DFT-PBE run on SnSi5 in P3m1, As substituting for Si (site 2 of 5), 1 in 20 finished: substitution energy = 0.33 eV
MACE-MPA-0 (machine-learned potential) run on Ti3SeS2 in Cm, Zr substituting for Ti (next to 3 S and 3 Se), 1 in 18 finished: substitution energy = -0.06 eV